First-principles data

Compound & Symmetry & System & Theory & Remark & Result \\
\hline
ordered In$_{0.6}$Al$_{0.4}$P & C2/m & (100) slab, 16.2 Å film & DFT (PBEsol) & - & surface energy γ 0.91 J m⁻² \\
RbNa$_{2}$H$_{3}$ & Immm & (100) slab, 7.6 Å film & HSE06 hybrid DFT & - & EA 0.94 eV \\
ordered PdIn$_{0.5}$Al$_{0.5}$ & P4/mmm & (110) slab, 4.3 Å film & r2SCAN meta-GGA & - & mean distance to the closest neighbouring atom 2.612 Å; film thickness measured between the outermost atomic centers 2.364 Å; shortest interatomic distance 2.526 Å \\
ordered Cd$_{0.75}$Zn$_{0.25}$S & R3m & Li atom occupying a Zn lattice site (LiZn), 1 in 4 & DFT (PBEsol) & - & energy of substitution 0.32 eV \\
ZrCoSi & Pnma & (001) slab, 10.6 Å film & r2SCAN+SOC & doubtful: it includes the strain energy of another functional's geometry & surface energy γ 2.68 J m⁻² \\
Nb$_{5}$Mo$_{4}$ & I4/mmm & - & DFT (PBEsol) & - & atomic volume 16.4 Å³ per atom \\
VAu$_{3}$ & P4/nmm & (100) slab, 9.3 Å film & HSE06 hybrid DFT & - & computed band gap E$_{g}$ 0.00 eV \\
ScGa$_{2}$AlN$_{4}$ & Pm & Pb atom occupying a Sc lattice site (PbSc), 1 in 4 & DFT (PBEsol) & - & energy of substitution 5.99 eV \\
YZr$_{5}$N$_{6}$ & C2/m & (010) slab, 9.7 Å film & HSE06 hybrid DFT & - & computed band gap E$_{g}$ 0.00 eV \\
TiVSn$_{2}$S$_{8}$ & C2/m & neutral interstitial Sn (Sn$_{i}$), 24-atom cell & DFT-LDA & - & DOS within ~0.4 eV of E$_{F}$ 0.424 states/eV per atom; spin polarisation of the electronic states near the Fermi level 35.05 %; net magnetic moment of the simulation cell (spin only) 3.336 Bohr magnetons; highest spin moment of any atom 1.280 Bohr magnetons \\
SrCu$_{2}$B$_{2}$O$_{6}$ & I4/mcm & - & HSEsol & not the ground state & computed HOMO-LUMO gap 3.191 eV; highest spin moment of any atom 0.701 Bohr magnetons \\
Ta$_{2}$V$_{2}$CN$_{3}$ & P3m1 & - & HSE06 hybrid DFT & - & computed band gap E$_{g}$ 0.00 eV \\
KMnCl$_{3}$ (potassium manganese chloride) & P2$_{1}$/m & (010) slab, 7.8 Å film & DFT (PBEsol) & not the ground state & highest spin moment of any atom 4.311 Bohr magnetons \\
Ba$_{3}$Hf$_{2}$VO$_{9}$ & P-3m1 & neutral interstitial Cu atom (Cu$_{i}$), 30-atom cell, from the pure elements & DFT (PBEsol) & doubtful & defect formation enthalpy ΔH$_{f}$ 4.31 eV \\
PtCu$_{2}$Al & F-43m & (110) slab, 4.2 Å film & SOGGA & doubtful: it includes the strain energy of another functional's geometry & surface energy γ 1.79 J m⁻² \\
La$_{2}$PtPd & - & slab model of the (11-20) surface, about 8 Å thick ({110} on the underlying cubic axes), with Gd for the outermost La & HSE06 hybrid DFT & doubtful: this k-mesh is coarse for a metal & electron work function 3.47 eV \\
Hf3S2SeTe3 & Cm & sheet, 2 layers & TM & - & electron work function 4.84 eV \\
Mg$_{14}$YSn & P-6m2 & neutral Mg vacancy defect (VMg) (next to 12 Mg), 32-atom cell, from the pure elements & r2SCAN meta-GGA & - & defect formation enthalpy ΔH$_{f}$ 1.21 eV \\
FeZnSnO$_{4}$ & Imma & neutral interstitial H atom (H$_{i}$), 28-atom cell & r2SCAN meta-GGA & - & DOS within ~0.4 eV of E$_{F}$ 0.135 states/eV per atom; spin polarisation of the electronic states near the Fermi level -70.16 %; net magnetic moment of the simulation cell (spin only) 15.74 Bohr magnetons; highest spin moment of any atom 3.534 Bohr magnetons \\
AuBi & - & slab model of the (10-10) surface, about 12 Å thick, with Pb for the outermost Bi & HSE06 hybrid DFT & - & electron work function 3.83 eV \\
MgCd$_{2}$HgTe$_{4}$ & I-42m & neutral interstitial Cd (Cd$_{i}$), 40-atom cell, from the pure elements & r2SCAN+D3(BJ) & - & defect formation enthalpy ΔH$_{f}$ 1.96 eV \\
AgZnVO$_{4}$ & - & slab model of the (100) surface, about 8 Å thick, with Se for the outermost O & HSE06 hybrid DFT & - & ionization potential 6.17 eV \\
SrIrZn$_{2}$ & R-3m & (10-10) slab, 9.9 Å film & r2SCAN meta-GGA & - & DOS within ~0.2 eV of E$_{F}$ 0.405 states/eV per atom \\
YPt$_{3}$As & I4mm & - & MACE-MPA-0 (machine-learned potential) & - & Hill-averaged shear modulus G$_{H}$ 27.66 GPa; E$_{VRH}$ 77.68 GPa; elastic constant C$_{11}$ 145.6 GPa; elastic constant C$_{12}$ 120.1 GPa; elastic constant C$_{13}$ 121.2 GPa; elastic constant C$_{33}$ 234.9 GPa \\
ScZr$_{5}$Ru$_{4}$ & P4/mmm & (110) slab, 9.2 Å film & r2SCAN meta-GGA & - & DOS within ~0.2 eV of E$_{F}$ 0.839 states/eV per atom \\
MnB (manganese monoboride) & Cmcm & (001) slab, 17.6 Å film & HSEsol & doubtful: it includes the strain energy of another functional's geometry & surface energy γ 2.82 J m⁻² \\
SrCu3Si2 & P63/mmc & (10-10) surface, 10.4 Å film & r2SCAN+D3(BJ) & - & surface energy γ 1.60 J m⁻² \\
Ca$_{2}$Ag & I4/mcm & (100) slab, 14.8 Å film & r2SCAN meta-GGA & - & surface energy γ 0.69 J m⁻² \\
Zr$_{2}$Ag$_{3}$ & I4/mmm & (110) slab, 4.7 Å film & HSE03 & - & DOS within ~0.2 eV of E$_{F}$ 0.687 states/eV per atom \\
KHgS & C2/m & (001) slab, 21.3 Å film & PBE0@PBE & - & computed band gap E$_{g}$ 2.35 eV \\
MgScGaS$_{4}$ & Imma & - & LC-ωPBE & - & computed largest eigenvalue gap in the neighborhood of the Fermi level 6.197 eV; computed HOMO-LUMO gap 6.197 eV \\
Mg$_{3}$Sc$_{2}$SiO$_{8}$ & Cm & neutral antisite Mg on the Sc sublattice (MgSc) (site 1 of 2), 28-atom cell & DD-r2SCANH & - & computed largest eigenvalue gap in the neighborhood of the Fermi level 3.505 eV; computed HOMO-LUMO gap 3.323 eV; net magnetic moment of the simulation cell (spin only) 1 Bohr magnetons; highest spin moment of any atom 0.798 Bohr magnetons \\